First-principles data

Task: estimate the r²SCAN result for Zn substituting for Ga in GaAs (charge state -1).
Answer: distance between Zn and its 4 nearest As neighbours 2.44 Å and k_stretch(Zn–As) for the 4 nearest As atoms 4.8 eV/Å²